Task: estimate the DFT-r2SCAN result for Ca5Ir9Sn2B2 (space group P-6m2).
Answer: theoretical band gap 0.00 eV

Q: What does DFT-r2SCAN give for CsBa2CaF7 (space group P4/mbm, no. 127)?
A: The theoretical least direct gap is 6.94 eV.